Rb₂USe₂S₂ in #71
functional: r2SCAN+rVV10
electron m* (∥ a): 1.3 m_e
m$_{e}$*[010]: 8.7 m_e

LaPtAuIn in F-43m
functional: DFT-r2SCAN
wavelength at the reflectance minimum: 480 nm
reflectivity at the dip wavelength: 31 %

ZnCoF$_{5}$ in P2$_{1}$/c
functional: r2SCAN+U
calculated smallest direct gap: 2.46 eV

MgZrPd$_{2}$Bi$_{2}$ in I-42d
functional: DFT-r2SCAN
DOS(E$_{F}$) (with SOC): 0.012 per eV per atom

HfNi$_{3}$Pt$_{4}$ in I4/mmm
functional: DFT-r2SCAN
volume-normalised absorption cross-section of a small spherical particle in water over 400–700 nm: 12 μm²/μm³
volume-normalised absorption cross-section of a small spherical particle in water over 700–1350 nm: 4.0 μm²/μm³

α-LiFePO$_{4}$
functional: r2SCAN+U
P-site V$_{zz}$: 2.50 ×10²¹ V/m²
asymmetry parameter of the electric field gradient at P: 0.83

U$_{2}$OsC$_{2}$ in I4/mmm, 189Os Mössbauer spectrum
functional: DFT-r2SCAN
Os Mössbauer isomer shift with respect to the ¹⁸⁹Ir source: -0.92 mm/s

Mg3Zn8Al in R3m
functional: DFT-r2SCAN
atomic volume: 15.8 Å³/atom

PtTe$_{5}$ in Cmmm
functional: r2SCAN+rVV10
Pt–Te nearest-neighbor distance: 2.68 Å
Te–Te nearest-neighbor distance: 2.99 Å

GdNiSi$_{2}$ in Cmcm
functional: DFT-r2SCAN
interband ε$_{2}$ at 0.5 eV: 46
interband ε$_{2}$ at 0.75 eV: 22
interband ε$_{2}$ at 1 eV: 17
interband ε$_{2}$ at 1.25 eV: 18
interband ε$_{2}$ at 1.5 eV: 17
interband ε$_{2}$ at 2 eV: 17

C₁₄H₈AgN₅ in #15
functional: r2SCAN+rVV10
electron effective mass m$_{e}$* at 9° to [101]: 0.70 m_e
electron effective mass m$_{e}$* at 10° to [10−1]: 8.4 m_e
m$_{e}$*[010]: 43 m_e

YTa$_{2}$Fe$_{2}$ in I4/mmm
functional: DFT-r2SCAN
magnitude of the Fe spin magnetic moment with spin-orbit coupling: 1.24 μ_B

ZrWCr in Imma
functional: DFT-r2SCAN
Zr-site V$_{zz}$: -1.94 ×10²¹ V/m²
asymmetry parameter of the electric field gradient at Zr: 0.84
unsigned quadrupole coupling constant (QCC) of Zr: 8.24 MHz
position of the highest-frequency peak in the zirconium NQR spectrum: 2.24 MHz
W-site V$_{zz}$: -6.41 ×10²¹ V/m²
asymmetry parameter of the electric field gradient at W: 0.23

YCo$_{3}$GeB in P6/mmm
functional: DFT-r2SCAN
stiffness coefficient c$_{11}$: 322 GPa
stiffness coefficient c$_{12}$: 116 GPa
stiffness coefficient c$_{13}$: 95.3 GPa
stiffness coefficient c$_{33}$: 374 GPa
stiffness coefficient c$_{44}$: 104 GPa

YMgGaSn in Pmmm
functional: DFT-r2SCAN
Y 4d contribution to N(E$_{F}$) in states per eV per Y atom: 0.56
Ga 4s contribution to N(E$_{F}$) in states per eV per Ga atom: 0.10
Ga 4p contribution to N(E$_{F}$) in states per eV per Ga atom: 0.30
Sn 5s contribution to N(E$_{F}$) in states per eV per Sn atom: 0.046
Sn 5p contribution to N(E$_{F}$) in states per eV per Sn atom: 0.33

NiRhAs6 in C2/m
functional: DFT-r2SCAN
ρλ along the worst axis: 41.5 ×10⁻¹⁶ Ω m²

C$_{14}$H$_{16}$Ag$_{2}$F$_{6}$N$_{6}$O$_{8}$S$_{2}$ in C2/m
functional: r2SCAN+rVV10
O–H nearest-neighbor distance: 0.97 Å
C–H nearest-neighbor distance: 1.08 Å
C–N nearest-neighbor distance: 1.33 Å
C–F nearest-neighbor distance: 1.34 Å
O–S nearest-neighbor distance: 1.45 Å
Ag–N nearest-neighbor distance: 2.20 Å

EuMnH$_{5}$ in Pnma
functional: DFT-r2SCAN
ρλ along the worst axis: 406 ×10⁻¹⁶ Ω m²
degree of spin polarization of the current: -60 %

La$_{2}$NiPd$_{3}$Al$_{2}$ in P3m1
functional: DFT-r2SCAN
interband ε$_{2}$ at 3 eV: 10
interband ε$_{2}$ at 5 eV: 6.1

C$_{4}$H$_{12}$BKO$_{12}$Sr in P1
functional: DFT-HSE06
calculated smallest direct gap: 6.18 eV
calculated band gap with SOC: 6.18 eV

PtTeIBr in P21/m
functional: r2SCAN + spin-orbit coupling
valence-band spin splitting: 0.00 meV
VB spin-splitting coefficient α: 0.00 eV Å
conduction-band spin splitting Δ$_{c}$: 0.00 meV
coefficient α of the linear-in-k spin splitting in the conduction band: 0.00 eV Å

TiNbV in P4/nmm
functional: DFT-r2SCAN
K$_{0}$: 127 GPa

AgGaSeS in I212121
functional: DFT-r2SCAN
VB1–VB2 splitting: 0.09 eV

BiAmO$_{2}$Cl$_{2}$ in P4mm
functional: DFT-r2SCAN
m$_{e}$* (∥ ab): 1.5 m_e